DFT results

Ca₃Mg₉Rh₂ [Immm] by r2SCAN meta-GGA => interband contribution to ε2 at 3 eV 5.3, interband contribution to ε2 at 5 eV 3.1